First-principles data

formula, symmetry, functional, remark, result
ReTe2, P-1, r²SCAN+SOC, "The undoped crystal's own electrons and holes change the coefficient by 10 μV/K or more up to 10¹⁹ per cm³ at 600 K and up to 10²⁰ at 900 K, and the second set's often at heavier doping and lower temperature too. Those values hang on the gap, and on giving electrons and holes the same relaxation time. r2SCAN usually makes a gap too narrow. HSE06 gives these bands a gap of 0.81 eV", "thermopower S (undoped, T = 300 K) 196 uV/K; thermopower S (undoped, T = 600 K) 138 uV/K; thermopower S (undoped, T = 900 K) 123 uV/K"
ScSe2, "C2/m, No. 12", r²SCAN+SOC, "The undoped crystal's own electrons and holes change the coefficient by 10 μV/K or more up to 10¹⁸ per cm³ at 900 K, and the second set's often at heavier doping and lower temperature too. Those values hang on the gap, and on giving electrons and holes the same relaxation time. r2SCAN usually makes a gap too narrow. HSE06 gives these bands a gap of 1.90 eV", "thermopower S (undoped, T = 900 K) -176 uV/K"